Compound	Case	Functional	Remark	Result
Co substituting for Al at the Σ7 (321)[-111] symmetric tilt grain boundary in CsCl-type NiAl	substituting for Al 2.1 Å from the boundary plane, one solute atom per 0.92 nm²	r2SCAN	not checked against measurements	segregation energy from substitutional solution in the NiAl bulk (negative when the solute is bound) -0.28 eV
Mn_Al at the CSL interface between NiAl(110) and wurtzite AlN(0001̄) with N termination of the AlN	one impurity atom per 0.93 nm², near-coincidence match of 8:11 surface cells, in-plane rotation 12.4°, misfit accommodated by straining AlN 3.7% and -2.7%	RPBE	not checked against measurements; an idealized interface, with no sites tried inside the AlN	energy of the solute at its most stable segregation site minus that on a substitutional site in bulk NiAl -0.08 eV